Calculated properties

At the r2SCAN meta-GGA level, TaSi2N4 [P63/mmc] shows a theoretical density of 6.44 g cm⁻³, an E_compound − E_competing phases of 104 meV per atom and a cohesive energy E_c of 6.38 eV per atom.
According to r2SCAN+rVV10, Ba₂SF₂ [#164] has a magnetic moment per atom of 0.00 μB/atom.
At the derived from HSE06, and from the study of self-trapping (r2SCAN+rVV10, with the carrier's self-interaction removed), with any spin-orbit correction level, B2TeO6 [R-3] shows a calculated E_g (incl. any SOC shift) − small electron polaron level depth of 3.15 eV.
At the r2SCAN+rVV10 level, MoRe₂As₇ [#64] shows an elastic shear modulus of 119 GPa and a modulus of elasticity in tension of 292 GPa.